Calculated properties

We ran r²SCAN shifted to the HSE06 gap on TlAsS2O8 [R-3] and found that its n$_{⊥c}$ (λ = 589 nm) is 1.91 and its refractive index at 589 nm for light polarized along c is 1.92.

We ran r²SCAN+rVV10 on C$_{20}$H$_{18}$I$_4$N$_4$O$_2$ [P$\bar{1}$, #2] and found that its stiffness matrix element C$_{45}$ is 2.4 GPa, its stiffness matrix element C$_{46}$ is 0.4 GPa and its stiffness matrix element C$_{56}$ is 1.1 GPa.

When SSeSn$_2$ [R$\bar{3}$m, #166] is calculated with r²SCAN+rVV10, the interband ε$_2$ at 0.5 eV is 20, the interband ε$_2$ at 0.75 eV is 16, the interband ε$_2$ at 1 eV is 17, the interband ε$_2$ at 1.25 eV is 21, the interband ε$_2$ at 1.5 eV is 24 and the interband ε$_2$ at 2 eV is 35.

When RuS$_8$Ti$_4$ [C2/m, #12] is calculated with r2SCAN (remark: metallic, and in good metals electrons carry most of the heat), the B/G is 1.46, the longitudinal acoustic velocity is 6.39 km/s, the shear sound velocity is 3.82 km/s, the mean sound velocity v$_m$ is 4.23 km/s, the Debye temperature is 485 K and the minimum lattice thermal conductivity κ$_{min}$ is 1.2 W/(m K).